a-Si0.36B0.35Y0.29Ox
functional: r2SCAN+rVV10
remark: a learned potential made the glass
dens.: 3.225 g/cm³
modulus of elasticity: 70.8 GPa
average number of nearest neighbors per cation: 4.52
average bond length: 1.869 Å
E_form: -3.09 eV per atom

a-Hf₀.₈₉Al₀.₁₁OxNy (N/(N+O) = 0.43)
functional: r2SCAN+rVV10
remark: a learned potential made the glass
dens.: 9.399 g/cm³
modulus of elasticity: 173 GPa
average number of nearest neighbors per cation: 5.68
average bond length: 2.106 Å
E_form: -2.77 eV per atom

a-Ga₀.₅₆In₀.₂₂Si₀.₁₂W₀.₁O₁.₇₁
functional: r2SCAN+rVV10
remark: a learned potential made the glass
dens.: 5.427 g/cm³
modulus of elasticity: 96.7 GPa
average number of nearest neighbors per cation: 4.84
average bond length: 1.929 Å
E_form: -2.12 eV per atom

a-Si₀.₈₂Al₀.₁₈OxNy (N/(N+O) = 0.65)
functional: r2SCAN+rVV10
remark: a learned potential made the glass
dens.: 2.939 g/cm³
modulus of elasticity: 202 GPa
average number of nearest neighbors per cation: 4.03
average bond length: 1.732 Å
E_form: -1.70 eV per atom

amorphous Al41Hf22Zr21Sc16 oxide
functional: r2SCAN+rVV10
remark: a learned potential made the glass
dens.: 5.398 g/cm³
modulus of elasticity: 141 GPa
average number of nearest neighbors per cation: 5.62
average bond length: 2.013 Å
E_form: -3.52 eV per atom

amorphous In95Al5 oxide
functional: r2SCAN+rVV10
remark: a learned potential made the glass
dens.: 6.731 g/cm³
modulus of elasticity: 109 GPa
average number of nearest neighbors per cation: 5.55
average bond length: 2.144 Å
E_form: -1.85 eV per atom

a-Zn₀.₆₂In₀.₂₄Ga₀.₁₄O₁.₁₉
functional: r2SCAN+rVV10
remark: a learned potential made the glass
dens.: 5.937 g/cm³
modulus of elasticity: 96.4 GPa
average number of nearest neighbors per cation: 4.53
average bond length: 2.025 Å
E_form: -1.67 eV per atom

a-Hf₀.₆₉Nb₀.₃₁O₂.₁₅₅
functional: r2SCAN+rVV10
remark: a learned potential made the glass
dens.: 7.781 g/cm³
modulus of elasticity: 131 GPa
average number of nearest neighbors per cation: 6.30
average bond length: 2.074 Å
E_form: -3.42 eV per atom

amorphous Si62Ge17Zr12Ti9 oxide
functional: r2SCAN+rVV10
remark: a learned potential made the glass
dens.: 2.790 g/cm³
modulus of elasticity: 51.4 GPa
average number of nearest neighbors per cation: 4.16
average bond length: 1.714 Å
E_form: -2.85 eV per atom

amorphous As40Ge10Te50
functional: r2SCAN+rVV10
remark: a learned potential made the glass
dens.: 5.268 g/cm³
modulus of elasticity: 20.4 GPa
mean coordination: 2.63
average bond length: 2.613 Å
E_form: 0.0948 eV per atom

a-Ge₄₂P₁₄Te₄₄
functional: r2SCAN+rVV10
remark: a learned potential made the glass
dens.: 5.214 g/cm³
modulus of elasticity: 31.3 GPa
mean coordination: 2.97
average bond length: 2.612 Å
E_form: 0.0790 eV per atom

a-La₀.₅₃Si₀.₄₇O₁.₇₃₅
functional: r2SCAN+rVV10
remark: a learned potential made the glass
dens.: 4.775 g/cm³
modulus of elasticity: 74.7 GPa
average number of nearest neighbors per cation: 5.71
average bond length: 2.224 Å
E_form: -3.45 eV per atom